{"formula": "W2As3", "sg": "C2/m", "case": "neutral W vacancy (8-fold site), 30-atom cell", "xc": "DFT-PBEsol", "mean outward shift of the defect site's first shell of neighbours [Å]": -0.088, "largest shift of a host atom [Å]": 0.171}
{"formula": "lanthanum yttrium oxide (LaYO₃)", "sg": "P3m1, #156", "case": "(112̄0) surface, t_film = 7.6 Å", "xc": "HSE06@PBE", "theoretical band gap [eV]": 4.3}
{"formula": "SnMg₂SiN₄", "sg": "I4̄, #82", "xc": "HSE06@PBE", "theoretical widest gap near the Fermi level [eV]": 3.226, "theoretical gap between filled and empty levels [eV]": 3.226}
{"formula": "Ga₂InSb₂As", "sg": "P3m1, #156", "case": "(112̄0) surface, t_film = 8.6 Å", "xc": "DFT-PBEsol", "surface energy [J/m2]": 0.4}
{"formula": "TiS2", "case": "sheet", "xc": "DFT-PBE", "electron affinity [eV]": 5.7}
{"formula": "α-lithium aluminate", "case": "zinc substitutional on lithium, substitution level 1/16", "xc": "MACE-MPA-0 (machine-learned potential)", "substitution energy [eV]": 3.2}
{"formula": "Mg2GeSiN4", "sg": "Pc", "xc": "DFT (LDA)", "remark": "doubtful: it includes the strain energy of another functional's geometry", "formation energy [eV/atom]": -1.2}
{"formula": "VTiO₄", "sg": "Cmmm, #65", "case": "(010) surface, t_film = 13.1 Å", "xc": "DFT (r2SCAN)", "density of states within about 0.2 eV of the Fermi level [states/eV per atom]": 0.292, "spin polarisation near the Fermi level [%]": 100, "largest spin moment on one atom [μB]": 0.907}